First-principles data

| Formula | Symmetry | Functional | Result |
|---|---|---|---|
| Ga$_4$Rh$_3$ | P4/mmm, #123 | BEEF-vdW | energy of formation -0.55 eV per atom |
| Pd$_2$RuZr$_2$ (105) surface | I4/mmm, #139 | r²SCAN | work function 4.11 eV |
| Nd2CuGa3 | No. 191 | r²SCAN | shear modulus 41 GPa; Young's modulus 104 GPa |
| Fe$_{12}$KSb$_6$ | P$\bar{3}$1m, #162 | r²SCAN | density 7.05 g/cm³; cohesive energy 3.79 eV/atom; states at Fermi level 0.649 per eV per atom |